According to r2SCAN, NbSnSe2 (P-6m2) has a density of states within about 0.4 eV of the Fermi level of 0.423 states/eV per atom and a highest zone-centre vibration of the computed cell of 321.9 cm⁻¹.

According to OFR2, orthorhombic Rh$_2$Ir$_2$RuCuW$_2$ (C222) has a density of states within about 0.4 eV of the Fermi level of 0.650 states/eV per atom.

At the r2SCAN level, Ba2Au2Ag2Sn3Ge (C2) shows a density of states within about 0.4 eV of the Fermi level of 0.355 states/eV per atom, a shear modulus (Hill average) of 28.28 GPa, a Young's modulus (Hill average) of 73.41 GPa, a highest zone-centre vibration of the computed cell of 189.0 cm⁻¹, a Poisson's ratio (Hill average) of 0.298 and a longitudinal speed of sound in a polycrystal of 3.408 km/s.

According to HSE06, PbTe (Pnma) (on the lattice of TiTe) has a density of states within about 0.4 eV of the Fermi level of 0.280 states/eV per atom.

At the PBEsol level, Ca3Mg (P63/mmc) shows a density of states within about 0.4 eV of the Fermi level of 1.147 states/eV per atom, a shear modulus (Hill average) of 7.10 GPa, a Young's modulus (Hill average) of 19.14 GPa, an elastic constant C11 of 33.17 GPa, an elastic constant C12 of 20.49 GPa and an elastic constant C13 of 8.14 GPa.

According to optB86b-vdW, Fe4Pt4AlGa (P2/m) has a density of states within about 0.4 eV of the Fermi level of 0.781 states/eV per atom, a spin polarisation near the Fermi level of -44.04 % and a largest spin moment on one atom of 2.601 μB.

According to HSE06, monoclinic Nb$_6$C$_2$O$_3$N (Cm) has a density of states within about 0.4 eV of the Fermi level of 0.271 states/eV per atom and an energy of mixing from Nb3CN2 and Nb3CO2 in the Amm2 structure of -28.35 meV/atom.

According to HSE06, Zr3PdPt2Zn3In3 (Imm2) has a density of states within about 0.4 eV of the Fermi level of 0.301 states/eV per atom and an energy of mixing from ZrPtZnIn and ZrPdZnIn in the F-43m structure of -1.182 meV/atom.